Simulation summary

Mg5HfRh6 in #65 was studied in r²SCAN, where its bandgap calculated with spin–orbit coupling (SOC) equals 0.00 eV.
Within r²SCAN, Ni7Pd in #187 is found to have a relative change in magnetic moment per unit volumetric strain, (dM/M)/(dV/V) of 1.16 and a bulk modulus −V(∂P/∂V) of 200 GPa.
AsO2 in Pnma was studied in HSE06, where its calculated VBM–CBM gap equals 5.5 eV.
Within r²SCAN, LiCuSe in #62 is found to have a Cu 3d PDOS per atom integrated over occupied states of 9.8, a normalized first moment of the occupied Cu 3d projected density of states about the VBM of -2.40 eV, a Se 4p PDOS per atom integrated over occupied states of 5.1 and a normalized first moment of the occupied Se 4p projected density of states about the VBM of -3.84 eV.
Within r²SCAN, Li3Si9B36C in #160 is found to have a formation energy per atom of -0.1 eV per atom.
Mg4Au2In5 in P2/m was studied in r²SCAN, where its CIELAB lightness equals 93, its colour parameter a* equals 1, its b* coordinate in CIELAB colour space equals 1 and its chroma in the CIE L*a*b* colour space equals 2.
Within r²SCAN, Ba4YZn5 in #123 is found to have a Ba 5d contribution to N(E_F) in states per eV per Ba atom of 0.89, an Y 4d contribution to N(E_F) in states per eV per Y atom of 1.22 and a Zn 3d contribution to N(E_F) in states per eV per Zn atom of 0.008.
Within r²SCAN shifted to the HSE06 gap, SmYbS3 in #63 is found to have a refractive index at 589 nm for light polarized along a of 1.82, a refractive index along the b axis at 589 nm of 3.06 and a refractive index along the c axis at 589 nm of 2.02.